- BaNi2Pb2O7 [I4/mmm, No. 139], lattice fixed to that of BaNi2Sn2O7: DFT-r2SCAN (remark: without LO-TO splitting) ω_max(Γ) 737 cm⁻¹
- Ga3AlN3Sb [Amm2, No. 38]: WC (remark: doubtful: it includes the strain energy of another functional's geometry) heat of formation -0.12 eV per atom
- NaAlI4 [I-4, No. 82]: DFT-HSE06 heat of formation -1.10 eV per atom
- LuTaO4 [P2/c, No. 13], +2.4% uniaxial deformation along [010]: DFT-PBEsol E_strained − E_unstrained 1.969 meV per atom, tension-positive uniaxial stress 1.949 GPa